DFT results

r²SCAN+rVV10 predicts that NF3 adsorbed on AlN(0001), with NH2 on three in four of the top Al atoms and NH3 on the rest (coverage 1.00 per nm², intact) (remark: the slab has an unscreened polarization field) has a smallest interatomic distance between non-bonded adsorbate N and surface H atoms of 2.66 angstrom and a largest-magnitude change in F-N bond length on adsorption (signed) of 0.006 angstrom.
r²SCAN+rVV10 predicts that N2H4 adsorbed on α-cristobalite SiO2(101) with 4.9 Si-CH3 per nm² (molecularly adsorbed at 0.61 per nm²) has a smallest interatomic distance between non-bonded adsorbate N and surface H atoms of 2.32 angstrom, a largest change in N–N bond distance upon adsorption of 0.009 angstrom and a largest-magnitude change in N-H bond length on adsorption (signed) of 0.006 angstrom.
r²SCAN+rVV10 predicts that NH2/diamond(100)-(2×1) with one H on every dimer atom (molecularly adsorbed at 0.99 per nm²) has a smallest interatomic distance between non-bonded adsorbate N and surface H atoms of 2.13 angstrom and a largest-magnitude change in N-H bond length on adsorption (signed) of 0.001 angstrom.
r²SCAN+rVV10 gives N2-adsorbed hydroxylated α-Al2O3 (0001) surface, 15.3 bridging OH groups/nm² (molecularly adsorbed at 0.73 per nm²) a smallest interatomic distance between non-bonded adsorbate N and surface H atoms of 2.68 angstrom and a largest change in N–N bond distance upon adsorption of 0.000 angstrom.